Simulation summary

DFT-r2SCAN gives the neutral hydrogen interstitial in Cs2MoF6 (P-3m1) (supercell size: 27 atoms) a total spin moment ms of the cell of 7 Bohr magnetons and a maximum spin magnetic moment on a single atom of 1.556 Bohr magnetons.
DFT-HSE06 gives Ni substituting for Fe in MnZnFe4O8 (F-43m) (1 in 8) a total spin moment ms of the cell of 46 Bohr magnetons and a maximum spin magnetic moment on a single atom of 4.195 Bohr magnetons.
DFT-HSE06 gives Cr substituting for Cu in CuO (P42/mmc) (1 in 16) a total spin moment ms of the cell of 3 Bohr magnetons and a maximum spin magnetic moment on a single atom of 3.051 Bohr magnetons.
PBEsol+U predicts that the neutral fluorine self-interstitial in Tl2CrFeF6 (I4/mmm) (supercell size: 30 atoms) has a total spin moment ms of the cell of 23 Bohr magnetons and a maximum spin magnetic moment on a single atom of 3.753 Bohr magnetons.
DFT-HSE06 gives H substituting for O in corundum-type V2O3 (R-3c) (1 in 24) a total spin moment ms of the cell of 33 Bohr magnetons and a maximum spin magnetic moment on a single atom of 1.795 Bohr magnetons.
MS1 predicts that neutral silicon on the manganese site (14-fold site) in MnFeSi (P3m1) (supercell size: 36 atoms) (remark: not the ground state; doubtful: the moment doesn't fit the electron count, so bands are partly filled on this k-mesh) has a total spin moment ms of the cell of 10.32 Bohr magnetons and a maximum spin magnetic moment on a single atom of 2.185 Bohr magnetons.
DFT-r2SCAN gives the neutral copper interstitial in Cs3CoCl5 (I4/mcm) (supercell size: 36 atoms) a total spin moment ms of the cell of 11 Bohr magnetons and a maximum spin magnetic moment on a single atom of 2.537 Bohr magnetons.
DFT-r2SCAN predicts that phosphorus at the sulfur position in CuAlSSe (I212121) (1-in-8 replacement) has a total spin moment ms of the cell of 1 Bohr magnetons and a maximum spin magnetic moment on a single atom of 0.172 Bohr magnetons.
DFT-r2SCAN gives silicon at the phosphorus position (site 2 of 2) in CsP2H3O6 (P-1) (1-in-4 replacement) a total spin moment ms of the cell of 1 Bohr magnetons and a maximum spin magnetic moment on a single atom of 0.116 Bohr magnetons.
MN15-L gives phosphorus at the oxygen position (next to 1 Mg and 2 Mo) in wolframite-type MgMoO4 (with 6.25% phosphorus) a total spin moment ms of the cell of 1 Bohr magnetons and a maximum spin magnetic moment on a single atom of 0.865 Bohr magnetons.
DFT-r2SCAN predicts that zirconium at the titanium position in cubic TiF3 (1-in-8 replacement) has a total spin moment ms of the cell of 8 Bohr magnetons and a maximum spin magnetic moment on a single atom of 0.941 Bohr magnetons.
DFT-r2SCAN gives phosphorus at the oxygen position (site 1 of 2) in NaMn3O6 (C2/m) (1-in-18 replacement) a total spin moment ms of the cell of 25 Bohr magnetons and a maximum spin magnetic moment on a single atom of 2.790 Bohr magnetons.
B3PW91 predicts that a neutral aluminum-site vacancy (site 2 of 2) in In4GaAl2As7 (R3m) (supercell size: 42 atoms) (remark: doubtful) has a total spin moment ms of the cell of 0.500 Bohr magnetons and a maximum spin magnetic moment on a single atom of 0.089 Bohr magnetons.
r2SCAN+rVV10 predicts that sulfur at the oxygen position in Ba2Mn2As2O (C2/m) (1-in-4 replacement) has a total spin moment ms of the cell of 0.000 Bohr magnetons and a maximum spin magnetic moment on a single atom of 3.968 Bohr magnetons.
DFT-r2SCAN gives hafnium at the tantalum position (site 2 of 2) in BiTaO4 (P-1) (1-in-4 replacement) a total spin moment ms of the cell of 1 Bohr magnetons and a maximum spin magnetic moment on a single atom of 0.210 Bohr magnetons.
DD-r2SCANH predicts that chromium at the sulfur position in GaS (R-3m) (with 25% chromium) (remark: doubtful) has a total spin moment ms of the cell of 0.080 Bohr magnetons and a maximum spin magnetic moment on a single atom of 0.335 Bohr magnetons.
MS0 gives Zr substituting for Ca in CaWO4 (I41/a) (25% Zr) (remark: doubtful: the moment doesn't fit the electron count, so bands are partly filled on this k-mesh) a total spin moment ms of the cell of 1.259 Bohr magnetons and a maximum spin magnetic moment on a single atom of 0.708 Bohr magnetons.
DFT-PBEsol predicts that Al substituting for Li (site 1 of 3) in Li7TaO6 (R3) (1 in 14) has a total spin moment ms of the cell of 2 Bohr magnetons.
r2SCAN+rVV10 predicts that carbon at the oxygen position (6-fold site) in Ba3SrTa2O9 (P-3m1) (with 11.1% carbon) has a total spin moment ms of the cell of 2 Bohr magnetons.
B1WC predicts that a neutral indium-site vacancy (site 2 of 2) in In2GaAl3Sb6 (P3m1) (supercell size: 36 atoms) (remark: doubtful) has a total spin moment ms of the cell of 0.000 Bohr magnetons and a maximum spin magnetic moment on a single atom of 0.035 Bohr magnetons.
r2SCAN+rVV10 gives neutral tin on the aluminum site in SnAl2O4 (Ama2) (supercell size: 42 atoms) a total spin moment ms of the cell of 1 Bohr magnetons and a maximum spin magnetic moment on a single atom of 0.173 Bohr magnetons.
TASK predicts that copper at the silicon position in tetragonal SiS2 (1-in-8 replacement) has a total spin moment ms of the cell of 1 Bohr magnetons and a maximum spin magnetic moment on a single atom of 0.183 Bohr magnetons.
DFT-PBEsol gives a neutral sodium-site vacancy (10-fold site) in Na4CdAs2 (R-3m) (supercell size: 28 atoms) (remark: doubtful) a total spin moment ms of the cell of 0.139 Bohr magnetons and a maximum spin magnetic moment on a single atom of 0.011 Bohr magnetons.
HLE17 gives Tl substituting for Hg in CdHgTe2 (P3m1) (1 in 9) (remark: doubtful: the moment doesn't fit the electron count, so bands are partly filled on this k-mesh) a total spin moment ms of the cell of 0.500 Bohr magnetons and a maximum spin magnetic moment on a single atom of 0.080 Bohr magnetons.
DFT-PBEsol predicts that a neutral thallium-site vacancy (site 2 of 2) in CsRbTl2I4 (P2/m) (supercell size: 32 atoms) has a total spin moment ms of the cell of 0.999 Bohr magnetons and a maximum spin magnetic moment on a single atom of 0.098 Bohr magnetons.
DFT-PBEsol gives a neutral thorium-site vacancy (next to 3 N and 1 O) in Th2NAsO (P3m1) (supercell size: 30 atoms) (remark: doubtful) a total spin moment ms of the cell of 0.242 Bohr magnetons and a maximum spin magnetic moment on a single atom of 0.025 Bohr magnetons.
TM gives aluminum at the titanium position in ilmenite-type NiTiO3 (1-in-8 replacement) (remark: not the ground state) a total spin moment ms of the cell of 15 Bohr magnetons and a maximum spin magnetic moment on a single atom of 1.569 Bohr magnetons.
DFT-PBEsol predicts that a neutral francium-site vacancy in FrNiBr3 (P63/mmc) (supercell size: 30 atoms) has a total spin moment ms of the cell of 11 Bohr magnetons and a maximum spin magnetic moment on a single atom of 1.248 Bohr magnetons.
DFT-PBEsol predicts that a neutral zinc-site vacancy (site 2 of 3) in Mg4CdZn3O8 (P1) (supercell size: 32 atoms) has a total spin moment ms of the cell of 2 Bohr magnetons and a maximum spin magnetic moment on a single atom of 0.327 Bohr magnetons.
DFT-r2SCAN gives sulfur at the bromine position (site 2 of 2) in Cs5HBr4 (Fmmm) (1-in-12 replacement) (remark: doubtful: the run may have ended in a false, metastable or unconverged electronic or spin state) a total spin moment ms of the cell of 1 Bohr magnetons and a maximum spin magnetic moment on a single atom of 0.627 Bohr magnetons.
DFT-HSE06 predicts that manganese at the chromium position (site 2 of 2) in LaCr4Se8 (R-3m) (1-in-8 replacement) has a total spin moment ms of the cell of 23 Bohr magnetons and a maximum spin magnetic moment on a single atom of 3.696 Bohr magnetons.
r2SCAN+rVV10 predicts that hafnium at the indium position in chalcopyrite CuInTe2 (1-in-8 replacement) has a total spin moment ms of the cell of 0.926 Bohr magnetons and a maximum spin magnetic moment on a single atom of 0.414 Bohr magnetons.